With r²SCAN, we obtain for orthorhombic AlGa5 (Cmmm) an absorption of a small sphere in water (400 to 700 nm) of 1.7 μm²/μm³ and an absorption of a small sphere in water (700 to 1350 nm) of 0.55 μm²/μm³.

With r²SCAN, we obtain for tetragonal Co9YSi2 (I4_1/amd) a log moment slope with log volume of 1.09 and a hydrostatic bulk modulus of 154 GPa.

With r2SCAN+SOC, we obtain for Sr2GaSbTe5 (Cmc21) a valence spin splitting of 52 meV, a conduction spin splitting of 17 meV and a conduction spin splitting coefficient α of 0.87 eV Å.

With r²SCAN, we obtain for tetragonal Bi2SmO4Br (P4/mmm) an electrons per atom (filled shells, O 2p) of 5.0, a band centre from the valence band top (filled shells, O 2p) of -2.26 eV, an electrons per atom (filled shells, Br 4p) of 5.6 and a band centre from the valence band top (filled shells, Br 4p) of -1.61 eV.

With r²SCAN, we obtain for Ta3Nb4W2 (C2/m) an interband ε2 (3 eV) of 20 and an interband ε2 (5 eV) of 22.

With r2SCAN+U, we obtain for cubic CeLiRb2I6 (Fm-3m) an electrons per atom (filled shells, Rb 4p) of 6.0, a band centre from the valence band top (filled shells, Rb 4p) of -10.96 eV, an electrons per atom (filled shells, Ce 5d) of 1.8, an electrons per atom (filled shells, Ce 4f) of 1.2, a band centre from the valence band top (filled shells, Ce 4f) of -0.11 eV and an electrons per atom (filled shells, I 5p) of 5.5.

With r²SCAN, we obtain for tetragonal La4Ge2Te (I-42d) an electrons per atom (filled shells, Ge 4p) of 3.0, a band centre from the Fermi level (filled shells, Ge 4p) of -1.64 eV, an electrons per atom (filled shells, Te 5s) of 1.6, a band centre from the Fermi level (filled shells, Te 5s) of -12.08 eV, an electrons per atom (filled shells, Te 5p) of 4.3 and a band centre from the Fermi level (filled shells, Te 5p) of -3.98 eV.

Calculations on trigonal SnGeTe3 (P-31m) with r2SCAN+rVV10 yield a field gradient Vzz (Te) of 35.4 ×10²¹ V/m² and a field gradient's asymmetry (Te) of 0.54.